DFT results

Crystal  Space group  Method  Remark  Result
AgYTeSe  Cmm2  r2SCAN+SOC  -  hole effective mass mh* harmonically averaged over directions 0.494 m₀
Zr4SSe7  P3m1  HSE06+D3(BJ)  doubtful: it includes the strain energy of another functional's geometry  formation enthalpy -1.57 eV/atom
Ga4TeSeS2  Cm  HSE06+D3(BJ)  -  calculated Eg 1.67 eV
PbB2GeO6  R-3  B3LYP  -  bulk modulus B 126 GPa
Al2GaBAs4  P3m1  GFN1-xTB (tight binding)  -  softest optical mode frequency at q = 0 (negative if unstable) 32.48 1/cm
SnMnAg2Se4  I-42m  PBEsol+DMFT  -  calculated Eg 0.56 eV
BaCF  C2/m  r2SCAN+rVV10  -  calculated direct band gap 3.692 eV
InBaGe  Pnma  HSE06  -  calculated Eg 0.00 eV